Computed values

Sn4CuPd2Co in P3m1, with the lattice vectors of CoAu2CuSn4
functional: AM05
density of states within about 0.2 eV of the Fermi level: 0.624 states/eV per atom

SnCd4S2Se3 in R-3m
functional: PET-OMat-S (machine-learned potential)
formation energy: -0.5 eV per atom

CuTa in P4/nmm
functional: DFT (r2SCAN)
bulk modulus: 187 GPa

V3HfCN2 in Imm2
functional: PET-OMAD-S (machine-learned potential)
volume: 10 Å³ per atom